DFT results

Calculations on CuV3O8 [P-1] with PBEsol+U yield an ω_LO,max of 984 1/cm.
With r2SCAN+U and HSE06, we obtain for ferrous dititanate [Cmcm] an ω_LO,max of 860 1/cm.
With r²SCAN, we obtain for Rb2PtH4 [P42/mnm] an ω_LO,max of 1732 1/cm.
With r2SCAN+U and HSE06, we obtain for MnIn(BO3)2 [P-1] an ω_LO,max of 1419 1/cm.
With r2SCAN+U and HSE06, we obtain for Ag2NiVS4 [P-42m] an ω_LO,max of 428 1/cm.
With r2SCAN+U and HSE06, we obtain for Zn3MnFe8O16 [P-4m2] an ω_LO,max of 635 1/cm.
With r²SCAN, we obtain for β-YDS [C2/m] an ω_LO,max of 1146 1/cm.
With r2SCAN and r2SCAN+rVV10, we obtain for C8H11NO7 [P-1] an ω_LO,max of 3766 1/cm.